DFT results

formula & space group & system & functional & calculated band gap E_g [eV] \\
\hline
(010)-oriented FeCo3Pt surface & P21/m & film thickness 7.2 Å & r2SCAN & 0.0 \\
LaYPdCu & F-43m & - & HSEsol+SOC & 0.0 \\